{"formula": "ordered In0.25Ga0.75As", "sg": "Amm2", "xc": "PBE+D3", "volume [A^3/atom]": 24.9}
{"formula": "ordered W0.25Mo0.75N", "sg": "P-6m2", "xc": "DFT-PBE", "density of states within about 0.4 eV of the Fermi energy [states/eV per atom]": 0.397}
{"formula": "HfGeSi2O8", "sg": "I-4m2", "xc": "DFT-PBEsol", "conduction-band effective mass [m_0]": 0.38}
{"formula": "VW2MoS8", "sg": "P3m1", "case": "at 1.5 GPa", "xc": "PBE+D3(BJ)", "net magnetization [μB per atom]": 0.06}
{"formula": "ordered In0.8Al0.2Sb", "sg": "Imm2", "case": "constrained to the Ga4AlSb5 lattice", "xc": "optB88-vdW", "calculated band gap [eV]": 0.64}
{"formula": "ZrSnS2Se2", "case": "sheet, in-plane strain: -1.5%, biaxial", "xc": "DFT-HSE06", "calculated min. direct gap [eV]": 1.179}
{"formula": "ordered In0.75Ga0.25P0.5As0.5", "sg": "Cm", "case": "-0.5% strain applied along the [010] axis", "xc": "HSE06@PBE", "calculated min. direct gap [eV]": 0.839}
{"formula": "Cd2Hg6S7Se", "sg": "Cm", "xc": "PBEsol+D3(BJ)", "volume [A^3/atom]": 25.2}